DFT results

crystal, system, functional, remark, result
"indium gallium oxide (amorphous, 2 In per 1 Ga)", "Ga atom (bonded to 4 O; 3.52 Å from the defect) at an O vacancy holding one H (charge +1; as H on metal; the missing O was bonded to 1 In and 2 Ga; nearest metals Ga at 1.9 Å, Ga at 2.5 Å, In at 2.6 Å, In at 2.9 Å and Ga at 3.6 Å)", LAK on r2SCAN geometries, such values missed their lab check; a learned potential made the glass, C_Q (e²qQ/h) of ⁷¹Ga 16.2 MHz
amorphous phase of In-Ga-Zn-O with 1:2:1 cation stoichiometry, "Ga atom (bonded to 4 O; 3.16 Å from the defect) at an O vacancy holding two H (charge +2; as one H on metal and a hydroxyl; the missing O was bonded to 2 Ga and 1 Zn; nearest metals Ga at 1.6 Å, Zn at 2.7 Å, Ga at 2.8 Å, Ga at 2.8 Å and Ga at 3.1 Å)", r2SCAN, such values missed their lab check; a learned potential made the glass, C_Q (e²qQ/h) of ⁷¹Ga 22.7 MHz; quadrupolar asymmetry 0.14
amorphous In-Ga oxide (In:Ga = 1:1), "Ga atom (bonded to 4 O; 2.80 Å from the defect) at an O vacancy (charge +2; the missing O was bonded to 1 In and 2 Ga; nearest metals In at 2.2 Å, Ga at 2.4 Å, Ga at 2.8 Å, In at 2.9 Å and In at 3.4 Å)", HSE06 on r2SCAN geometries, such values missed their lab check; a learned potential made the glass; includes a lasting rearrangement of the glass, C_Q (e²qQ/h) of ⁷¹Ga 20.3 MHz
"gallium zinc oxide (amorphous, 5 Ga per 1 Zn)", "Ga atom (bonded to 4 O; 3.06 Å from the defect) at interstitial H (charge +1; as a hydroxyl; nearest metals Ga at 2.4 Å, Ga at 2.5 Å, Ga at 2.9 Å, Ga at 3.1 Å and Zn at 3.3 Å)", LAK on r2SCAN geometries, such values missed their lab check; a learned potential made the glass, C_Q (e²qQ/h) of ⁷¹Ga 9.1 MHz